crystal & space group & method & result & experiment \\
\hline
orthorhombic PbSmO(BO$_{3}$) & Amm2 & DFT-PBEsol & volumetric mass density 7.28 g cm⁻³ & - \\
trigonal HfTaB$_{2}$P & P3m1 & DFT (r2SCAN) & volumetric mass density 11.20 g cm⁻³; energy relative to competing phases 57 meV atom⁻¹; DOS(E$_{F}$) 0.13 per eV per atom & - \\
tetragonal KTh$_{2}$Te$_{6}$ & I4/mmm & vdW-DF-cx & volumetric mass density 7.14 g cm⁻³; energy relative to competing phases 105 meV atom⁻¹; DOS(E$_{F}$) 0.36 per eV per atom & - \\
rhombohedral BiCl$_{3}$ & R$\bar{3}$c & r2SCAN+D4 & volumetric mass density 4.51 g cm⁻³; energy relative to competing phases 7 meV atom⁻¹ & BiCl3 (Pna21): density 4.75 g/cm³ (given as specific gravity) \\
monoclinic TaO$_{2}$F & Cc & DFT (r2SCAN) & volumetric mass density 6.52 g cm⁻³; atomization energy per atom 6.87 eV atom⁻¹ & - \\
hexagonal CaPt$_{2}$Au$_{3}$ & P6/mmm & DFT (r2SCAN) & volumetric mass density 14.41 g cm⁻³; energy relative to competing phases 79 meV atom⁻¹; atomization energy per atom 4.39 eV atom⁻¹; DOS(E$_{F}$) 0.32 per eV per atom & - \\
hexagonal SrHF & P$\bar{6}$2m & optB86b-vdW & volumetric mass density 3.97 g cm⁻³; energy relative to competing phases 25 meV atom⁻¹ & - \\
tetragonal LiCdTaS$_{4}$ & I$\bar{4}$ & DFT (r2SCAN) & volumetric mass density 3.94 g cm⁻³; energy relative to competing phases 63 meV atom⁻¹; atomization energy per atom 4.26 eV atom⁻¹ & - \\
tetragonal BaBiBr & P4/nmm & DFT (r2SCAN) & volumetric mass density 6.58 g cm⁻³; energy relative to competing phases 11 meV atom⁻¹; atomization energy per atom 3.57 eV atom⁻¹; DOS(E$_{F}$) 0.09 per eV per atom & - \\
Li2Ca2S3 & R-3m & r2SCAN+rVV10 & volumetric mass density 2.30 g cm⁻³; atomization energy per atom 4.48 eV atom⁻¹ & - \\
monoclinic NbOBr$_{3}$ & C2 & r2SCAN+rVV10 & volumetric mass density 4.44 g cm⁻³; energy relative to competing phases -13 meV atom⁻¹; atomization energy per atom 4.38 eV atom⁻¹ & - \\
rhombohedral SrPdCl$_{6}$ & R$\bar{3}$m & r2SCAN+rVV10 & volumetric mass density 3.42 g cm⁻³; energy relative to competing phases 64 meV atom⁻¹; atomization energy per atom 3.21 eV atom⁻¹ & - \\
Ba2CaF6 & Immm & DFT (r2SCAN) & volumetric mass density 4.51 g cm⁻³; energy relative to competing phases 43 meV atom⁻¹; atomization energy per atom 5.43 eV atom⁻¹ & - \\
orthorhombic ZnSiN2 & Pna21 & DFT (r2SCAN) & volumetric mass density 4.91 g cm⁻³; energy relative to competing phases -206 meV atom⁻¹; atomization energy per atom 4.90 eV atom⁻¹ & - \\
Al3BS6 & Cm & DFT (r2SCAN) & volumetric mass density 2.06 g cm⁻³; atomization energy per atom 4.41 eV atom⁻¹ & - \\
triclinic BaMgAs$_{2}$O$_{7}$ & P$\bar{1}$ & r2SCAN+rVV10 & volumetric mass density 4.86 g cm⁻³; energy relative to competing phases 7 meV atom⁻¹; atomization energy per atom 4.96 eV atom⁻¹ & - \\
trigonal Li$_{5}$Al$_{6}$F$_{4}$ & P$\bar{3}$m1 & r2SCAN+rVV10 & volumetric mass density 2.58 g cm⁻³; energy relative to competing phases 46 meV atom⁻¹; atomization energy per atom 3.96 eV atom⁻¹; DOS(E$_{F}$) 0.17 per eV per atom & - \\
LuYSc2O6 & Pmn21 & DFT (r2SCAN) & volumetric mass density 6.19 g cm⁻³; energy relative to competing phases 30 meV atom⁻¹; atomization energy per atom 7.19 eV atom⁻¹ & - \\
Au3TlBi2 & P3m1 & DFT-PBE & volumetric mass density 12.56 g cm⁻³; energy relative to competing phases 27 meV atom⁻¹; atomization energy per atom 2.72 eV atom⁻¹; DOS(E$_{F}$) 0.45 per eV per atom & - \\
BaAgO3 & Pm-3m & DFT (r2SCAN) & volumetric mass density 6.94 g cm⁻³; energy relative to competing phases 168 meV atom⁻¹; atomization energy per atom 3.90 eV atom⁻¹; DOS(E$_{F}$) 0.60 per eV per atom & - \\
oP10-CrB$_{4}$ & - & DFT (r2SCAN) & volumetric mass density 4.34 g cm⁻³; energy relative to competing phases -61 meV atom⁻¹; atomization energy per atom 5.92 eV atom⁻¹; DOS(E$_{F}$) 0.07 per eV per atom & density 4.25 g/cm³ (orthorhombic) \\
KLiHfTe3 & P21/m & DFT (r2SCAN) & volumetric mass density 5.26 g cm⁻³; energy relative to competing phases -5 meV atom⁻¹; atomization energy per atom 3.75 eV atom⁻¹ & - \\
hexagonal Ba$_{3}$Sr$_{2}$In$_{5}$Bi & P$\bar{6}$m2 & DFT (r2SCAN) & volumetric mass density 5.82 g cm⁻³; atomization energy per atom 2.84 eV atom⁻¹; DOS(E$_{F}$) 0.12 per eV per atom & - \\
Ta3Sb & Pm-3n & DFT (r2SCAN) & volumetric mass density 15.05 g cm⁻³; DOS(E$_{F}$) 0.30 per eV per atom & - \\